NaTiSe2 in R-3m was studied in r2SCAN meta-GGA, where its permittivity at 633 nm (ε1) equals 7.7 and its permittivity at 633 nm (ε2) equals 0.76.

AsGeNi in #31 was studied in r2SCAN meta-GGA, where its permittivity at 633 nm (ε1) equals 13 and its permittivity at 633 nm (ε2) equals 30.

SrCuAu₁₁ intermetallic in #12 was studied in r2SCAN meta-GGA, where its permittivity at 633 nm (ε1) equals -10 and its permittivity at 633 nm (ε2) equals 9.8.

BaZn2Al2 in I4/mmm was studied in r2SCAN meta-GGA, where its permittivity at 633 nm (ε1) equals -1.0 and its permittivity at 633 nm (ε2) equals 21.

neptunium americium oxide (NpAm₂O₆) in #164 was studied in r2SCAN+U, where its permittivity at 633 nm (ε1) equals 3.0 and its permittivity at 633 nm (ε2) equals 1.5.

Within r2SCAN meta-GGA, MgRuGa intermetallic in #38 is found to have a permittivity at 633 nm (ε1) of 1.0 and a permittivity at 633 nm (ε2) of 18.

Within r2SCAN meta-GGA, FeCo₂ intermetallic in #164 is found to have a permittivity at 633 nm (ε1) of -2.7 and a permittivity at 633 nm (ε2) of 17.

Ge₃PSc₈Te₄ in #166 was studied in r2SCAN meta-GGA, where its permittivity at 633 nm (ε1) equals 4.9 and its permittivity at 633 nm (ε2) equals 15.

PdTl₂ intermetallic in #140 was studied in r2SCAN meta-GGA, where its permittivity at 633 nm (ε1) equals -17 and its permittivity at 633 nm (ε2) equals 17.

Sr₂MgGa₄Al₃ intermetallic in #115 was studied in r2SCAN meta-GGA, where its permittivity at 633 nm (ε1) equals 9.1 and its permittivity at 633 nm (ε2) equals 26.

barium copper gold germanide (Ba₂CuAu₆Ge) in #166 was studied in r2SCAN meta-GGA, where its permittivity at 633 nm (ε1) equals -3.0 and its permittivity at 633 nm (ε2) equals 12.

barium palladium gold germanide (Ba₂PdAu₄Ge₃) in #115 was studied in r2SCAN meta-GGA, where its permittivity at 633 nm (ε1) equals 4.6 and its permittivity at 633 nm (ε2) equals 18.

Zr₆Os₇Al₁₆ intermetallic in #225 was studied in r2SCAN meta-GGA, where its permittivity at 633 nm (ε1) equals -1.1 and its permittivity at 633 nm (ε2) equals 19.